Within r2SCAN+rVV10 on rev-vdW-DF2 geometries, an ordered monolayer of the thiol C12H26S (R-SH → RS* + H*, R = dodecyl, H* on a surface anion) on clean (101) facet of anatase-phase TiO₂ (remark: this kind of calculation missed its lab check; at one density or more, protons moved, so the layer isn't quite the equation's product) is found to have an optimal packing density among 2.58, 3.45 and 5.17 (lowest energy per molecule) of 2.58 molecules/nm². the transition state for the insertion reaction MoO₂Br₂ + SiF₂ → MoO₂(SiBrF₂)Br in the gas phase (singlet pathway) was studied in ωB97X-D3(BJ), where its magnitude of ν_imag equals 65 cm⁻¹ and its Hirshfeld partial charge summed over the first reactant's atoms equals 0.05 e. Within optB88-vdW//r2SCAN+rVV10, the reaction Mo(CO)6 → Mo(CO)6* (between the inhibitors) at a full inhibitor layer of pyridine (bound by pyridine → C5H4N* + ½ H2; 4.6 per nm²), less one molecule per cell, on bare Mo(110) (1.54 nm² cell) (remark: not checked against measurements; the top may be a constrained point on the way into the layer) is found to have a transition-state energy referenced to the reactants at infinite separation of -0.22 eV. Within ωB97X-D3(BJ), gaseous GaF2 (name: gallium difluoride) is found to have a distance from the gallium centre to a ligand fluorine atom of 1.760 angstrom and a ∠F–Ga–F of 117 °. Lu3Ni8Al in P63/mmc (r2SCAN structure) was studied in PBEsol, where its ρ₀λ product along a (constant mean free path approximation) equals 26.5 ×10⁻¹⁶ Ω m², its product of bulk resistivity and electron mean free path for current along c, with constant mean free path equals 13.1 ×10⁻¹⁶ Ω m² and its resistivity scaling figure of merit ρλ (constant-λ approximation, from orientation-averaged σ) equals 19.8 ×10⁻¹⁶ Ω m². Within ωB97M-V//r2SCAN+rVV10, MeSH adsorbed on Si(100)-(2×1), with one H on each dimer atom (not dissociated, surface concentration 0.85E14 cm-2) (remark: not checked against measurements) is found to have an Ead (negative values indicate attraction to the surface) of -0.33 eV. A C atom (in C3H9OSi; bonded to 3 H and O) of the adsorbed product of the step O-H* + SiMe3(OMe) → O-SiMe2(OMe)* + CH4 on amorphous SiO₂ surface with OH at an areal density of 4.1 nm⁻² (coverage 0.69 × 10¹⁴ cm⁻²) was studied in HSE06 ΔSCF on r2SCAN+rVV10 geometries (remark: not checked against measurements; one small patch, and a learned potential made the glass; the surface is metastable, as it has a lower form; the product may have lower forms), where its core-level C 1s binding-energy shift (relative to C bonded to 3 H and O in gaseous SiMe3(OMe)) equals 0.09 eV. Butanethiol adsorbed on (2×1)-reconstructed Si₀.₅Ge₀.₅(100) with each dimer atom capped by one H (1.22 nm² periodic slab, gas held at 10 Pa) was studied in transition-state theory on HSE06-D3(BJ)//r2SCAN+rVV10 (remark: not checked against measurements; one random arrangement of the alloy), where its log10(θ) at adsorption-desorption equilibrium for the intact molecule, 250 °C, reactions ignored equals -8.5. An O atom (neighbours Zn at 1.95 Å (which has 4 O), In at 2.09 Å (5 O), In at 2.11 Å (5 O); 2.64 Å from the defect) at an O vacancy (charge +1; the missing O was bonded to 2 In and 1 Zn; nearest metals In at 1.9 Å, In at 2.0 Å, Zn at 2.1 Å, Zn at 3.4 Å and Zn at 3.4 Å) in a-InZnO (In:Zn = 1:1) was studied in LAK on r2SCAN geometries (remark: a learned potential made the glass; it may ionize in a larger cell; this form is never the stable one in HSE06), where its s-orbital spin population in the atom's PAW sphere equals 0.006 electrons and its atomic p spin population (PAW sphere) equals 0.036 electrons. The recoil ejection of Cu from the surface of uncovered Cu(110) substrate (kick along the outward normal to the Cu atom, which has 7 Cu-Cu bonds to the surface and is outermost, 0.72 nm² cell at 0 K) was studied in r²SCAN, where its mean length of its Cu-Cu bonds to the surface (before the kick) equals 2.48 Å, its pre-kick Bader charge of the kicked Cu equals -0.01 e and its pre-recoil average Bader net charge of the copper atoms bonded to it equals -0.01 e. Within HSE06 on r2SCAN geometries, an O atom (bonded to 2 In, 1 Ga and 1 Zn; 3.19 Å from the defect) at an O vacancy (charge 0; the missing O was bonded to 1 Ga and 2 Zn; nearest metals Ga at 1.4 Å, Zn at 1.8 Å, Ga at 2.9 Å, Zn at 3.1 Å and Ga at 3.8 Å) in low-density a-InGaZnO₄ (ρ = 5.53 g/cm³) (remark: such values missed their lab check; a learned potential made the glass; the sign means little, as η is near 1) is found to have a C_Q(¹⁷O) of 3.88 MHz. Within rev-vdW-DF2, Te on S's site in free-standing monolayer 1T-HfS2 (remark: such values missed their lab check) is found to have a charge-state transition level (0/+2) referenced to the VBM of -0.31 eV, a charge-state transition level (0/+2) under the CBM of 1.53 eV and a (+2/0) charge transition level relative to the vacuum level of -6.83 eV. Within scalar-relativistic Hartree-Fock, an isolated K⁰–Sc⁰ atom pair (lowest state found, E(AB) − E(A) − E(B)) (remark: not checked against measurements) is found to have a pair potential V(r) at r = 1.8 Å of 7.985 eV, a pair potential V(r) at r = 2 Å of 4.858 eV, a pair potential V(r) at r = 2.2 Å of 3.198 eV, a pair potential V(r) at r = 2.4 Å of 2.193 eV, a pair potential V(r) at r = 2.6 Å of 1.547 eV and a pair potential V(r) at r = 2.8 Å of 1.109 eV. the gas-phase reaction Hf(NHiPr)(NMe2)3 → Hf(NH2)(NMe2)3 + propene was studied in transition-state theory on CCSD(T)//PBE0-D3(BJ) (remark: not checked against measurements), where its lg(k∞/s⁻¹) at T = 200 °C equals -19.0, its lg(k∞/s⁻¹) at T = 300 °C equals -13.4 and its lg(k∞/s⁻¹) at T = 400 °C equals -9.4. An O atom (bonded to 2 In, 1 Ga and 1 Zn; 3.18 Å from the defect) at an O vacancy (charge 0; the missing O was bonded to 1 Ga and 3 Zn; nearest metals Zn at 1.5 Å, Ga at 1.6 Å, Zn at 2.2 Å, Zn at 2.6 Å and Zn at 2.8 Å) in amorphous In-Ga-Zn oxide (In:Ga:Zn = 1:1:4) was studied in HSE06 on r2SCAN geometries (remark: such values missed their lab check; a learned potential made the glass; includes a lasting rearrangement of the glass), where its C_Q(¹⁷O) equals -1.57 MHz. Within transition-state theory on r2SCAN+rVV10, PH3 adsorbed on amorphous Si2N2O with 1.7 NH2, 3.4 OH and 3.4 NH per nm² (1.18 nm² cell, gas at 10 Pa) (remark: not checked against measurements; one patch of a glass that a learned potential made; the slab has a lower form) is found to have a log10(θ) at adsorption-desorption equilibrium for the intact molecule, 250 °C, reactions ignored of -7.7.